Simulation summary

dissociative attachment process e + GeF3Br → F + GeF2Br⁻ in the gas phase; r2SCAN-D4//ωB97X-D3(BJ) (remark: not checked against measurements); thermochemical threshold energy at 0 K: 1.39 eV
polar orthorhombic (Pca21) HfO2 with Mg on 3.12% of the cation sites and compensating vacancies on 1.56% of the O sites, (111) thin film under +1% epitaxial strain, equal biaxial, one Hf31MgO63 SQS supercell, single-domain, Cartesian 1 along the longest lattice vector of the polar cell, 3 along +P with fluorite as the zero of polarization; PBEsol (remark: not checked against measurements); elastic constant C44: 81 GPa; elastic constant C55: 75 GPa; elastic constant C66: 114 GPa
a-Al2O3 slab with 7.2 surface OH per nm², reaction [C2H3O2]* + AlMe3 → Me* + [C2H3O2]AlMe2* (AlMe3 = trimethylaluminium) at a full inhibitor layer of acetic acid (bound by AcOH + OH* → C2H3O2* + H2O; 5.4 per nm²), 1.11 nm² supercell; HSE06-D3(BJ)//r2SCAN+rVV10 (remark: not checked against measurements; from a constrained structure, not a true saddle; one patch of a glass that a learned potential made; the reference layer relaxed to a lower form; the slab has a lower form); transition-state energy (relative to the separated reactants): 0.76 eV; activation barrier (from the adsorbed state): 2.04 eV
gaseous AlMeI, name: iodo(methyl)aluminium; binary-encounter-Bethe (BEB) theory on Hartree-Fock orbitals with an ωB97M-V threshold (remark: not checked against measurements); total electron-impact ionization cross section at 50 eV: 11.9 Å²; total electron-impact ionization cross section at 70 eV: 11.7 Å²; total electron-impact ionization cross section at 100 eV: 10.7 Å²; total electron-impact ionization cross section at 200 eV: 7.76 Å²; total electron-impact ionization cross section at 500 eV: 4.26 Å²; total electron-impact ionization cross section at 1000 eV: 2.52 Å²
monoclinic (P21/c) ZrO2 with Ba on 3.12% of the cation sites and compensating vacancies on 1.56% of the O sites, clamped to the polar phase's (001) plane at -1% biaxial strain, in its own lowest orientation, one quasi-random Zr31BaO63 cell; HSE06 on r2SCAN+rVV10 geometries (remark: not checked against measurements); highest filled level relative to the polar Pca21 film's (aligned at the anions): -0.06 eV; lowest empty level relative to the polar Pca21 film's (aligned at the anions): -0.08 eV
theta-TaN, substitutional fluorine impurity at the nitrogen site; r2SCAN (remark: not checked against measurements); lowest principal value of the elastic dipole (positive if it expands the crystal): 3.9 eV; middle principal value of the elastic dipole (positive if it expands the crystal): 3.9 eV; highest principal value of the elastic dipole (positive if it expands the crystal): 13.8 eV
indium zinc oxide (amorphous, 1 In per 3 Zn), O atom (bonded to 1 In and 3 Zn; 3.89 Å from the defect) at an O vacancy (charge 0; the missing O was bonded to 1 In and 3 Zn; nearest metals Zn at 1.7 Å, In at 1.9 Å, Zn at 1.9 Å, Zn at 2.2 Å and Zn at 3.0 Å); LAK on r2SCAN geometries (remark: such values missed their lab check; a learned potential made the glass; it may ionize in a larger cell); quadrupole coupling C_Q of ¹⁷O: 2.58 MHz
the reaction CH3N(CH2)CH2CH2N(CH3)CH3* → CH3N(CH)CH2CH2N(CH3)CH3* + H* on Al/Co-terminated CoAl(110); RPBE//rev-vdW-DF2; activation barrier from the adsorbed reactant: 0.29 eV
β-SiC, substitutional barium impurity at the carbon site, +4 charge state, 1 × 10²⁰ defects per cm³, excluding phonon scattering by free carriers; HSE06 (partly with r2SCAN force constants) + T-matrix and Boltzmann transport (remark: the same calculation in r2SCAN missed its lab check on dopants that give free carriers; from a small supercell, whose images affect the defect strongly); mean phonon-defect scattering rate from the mass change alone (2 THz): 1.8 ns⁻¹; mean phonon-defect scattering rate from the mass change alone (3 THz): 17 ns⁻¹; mean phonon-defect scattering rate from the mass change alone (4 THz): 160 ns⁻¹; mean phonon-defect scattering rate from the mass change alone (6 THz): 230 ns⁻¹; mean phonon-defect scattering rate from the mass change alone (8 THz): 76 ns⁻¹; mean phonon-defect scattering rate from the mass change alone (12 THz): 75 ns⁻¹
sinoite (Si2N2O), nitrogen-on-oxygen antisite defect, charge +1, spin 1, about Cs symmetry, nucleus: Si with 4 N at 1.69 to 1.77 Å, 1.77 Å from the atom with the most spin, mean of 2 alike; r2SCAN on HSE06 geometries (remark: HSE06, which gave the structure, may spread the hole too far; the isotropic part lacks core polarization); isotropic ²⁹Si hyperfine coupling a: 23.7 MHz; axial ²⁹Si hyperfine coupling b (A∥ = a + 2b): -0.17 MHz
amorphous SiO2 surface with a Si-CH3 density of 4.1 nm⁻², MoOCl4 adsorbed, 1.45 nm² supercell; HSE06-D3(BJ)//r2SCAN+rVV10 (remark: not checked against measurements; one patch of a glass that a learned potential made; the slab may have a lower form); molecular adsorption energy (negative if bound): -0.83 eV
amorphous In-Ga oxide (In:Ga = 3:1), O atom (of a hydroxyl; neighbours In at 2.23 Å (which has 6 O), In at 2.25 Å (6 O), In at 2.36 Å (6 O); H at 0.989 Å; 0.99 Å from the defect) at interstitial H (charge +1; as a hydroxyl; nearest metals In at 2.6 Å, In at 2.7 Å, In at 2.8 Å, In at 2.9 Å and In at 3.0 Å), 1 eV broadening, energy scale calibrated to ZnO's measured peak; r2SCAN with a full core hole (remark: not checked against measurements; a learned potential made the glass; includes a lasting rearrangement of the glass); peak cross-section of the O K-edge absorption (1st of 2 peaks): 0.69 Mb; peak cross-section of the O K-edge absorption (2nd of 2 peaks): 1.33 Mb
a-Ta2O5, reaction Ta-O + NH3 → Ta-NH2 + H-O of one molecule with one Ta-O bond, attack at the Ta of one TaO6 unit, 2.13 Å bond taken as typical, leaving O shared by 3 Ta at 98° and 147° to this bond; PBE0-D3(BJ) on r2SCAN+rVV10 geometries (remark: the same calculation in r2SCAN+rVV10 missed its lab check on reaction energies; a learned potential made the glass; other bonds change too; the search is unsure in glasses with a metal; the attacked bond doesn't fully break); reaction energy (from the free gas and the empty glass, negative if favourable): 1.03 eV
rhombohedral Ni3Se2 [R32], r2SCAN structure; PBEsol + Boltzmann transport with a constant mean free path (remark: the same calculation in r2SCAN missed its lab check); apparent carrier density from the size of the mean Hall coefficient at 295 K: 6.01 ×10²² cm⁻³; Hall mobility at 295 K per nm of mean free path: 0.548 cm²/(V s)
melt-quenched amorphous InGaZnO4 (quench rate 270 K/ps), In atom (neighbours O at 2.12, 2.14, 2.16, 2.19, 2.27 and 2.34 Å; nearest metal Zn at 2.89 Å; 4.63 Å from the defect) at an O vacancy holding one H (charge 0; as H on metal; the missing O was bonded to 1 In, 1 Ga and 1 Zn; nearest metals Zn at 1.7 Å, In at 2.1 Å, Ga at 2.5 Å, Zn at 3.2 Å and Zn at 3.5 Å); r2SCAN (remark: a learned potential made the glass; this form is never the stable one in HSE06); net s spin on the atom (in its PAW sphere): 0.002 electrons; net p spin on the atom (in its PAW sphere): 0.000 electrons; net d spin on the atom (in its PAW sphere): 0.000 electrons
amorphous Si3N4, surface groups: 4.3 NH2/nm² + 4.3 NH/nm², reaction N-H* + Ru(EtCp)2 → N-Ru(EtCp)* + EtCpH (Ru(EtCp)2 = bis(ethylcyclopentadienyl)ruthenium) at a full inhibitor layer of trichloro(propyl)silane (bound by Si(nPr)Cl3 + H* → SiC3H7Cl2* + HCl; 2.6 per nm²), less one molecule per cell,, 1.16 nm² supercell; ωB97M-V//r2SCAN+rVV10 (remark: not checked against measurements; its edge-sharing tetrahedra may be unusually reactive; one patch of a glass that a learned potential made; the slab has a lower form); transition-state energy (relative to the separated reactants): 3.05 eV; activation barrier (from the adsorbed state): 3.94 eV; shift of the transition-state energy by the inhibitor (inhibited less uninhibited surface, each at its best site): 1.07 eV; reaction energy (from the separated reactants to the adsorbed products): 2.11 eV; reaction energy (from the separated reactants to the separated products): 2.34 eV